DFT results

| crystal | system | theory | remark | log10 of the net rate per site in s⁻¹ at 150 °C, ignoring competing reactions | log10 of the net rate per site in s⁻¹ at 250 °C, ignoring competing reactions | log10 of the net rate per site in s⁻¹ at 350 °C, ignoring competing reactions | log10 of the net rate per site in s⁻¹ at 450 °C, ignoring competing reactions |
|---|---|---|---|---|---|---|---|
| α-cristobalite SiO2(101) with 4.9 single silanols per nm² | reaction O-H* + RuO4 → O-RuO3(OH)*, 1.63 nm² cell, gas at 10 Pa | transition-state theory on optB88-vdW//r2SCAN+rVV10 | r2SCAN+rVV10 missed its lab check on sticking probabilities; the product can fall back, so it assumes a further step that takes 1 s | -19.0 | -17.7 | -16.8 | -16.2 |